DFT results

| Compound | Space group | System | Method | DOS within ~0.2 eV of EF [states/eV per atom] |
|---|---|---|---|---|
| InAl8 | I4/mmm | (100) surface, 17.6 Å film | MS1 | 0.406 |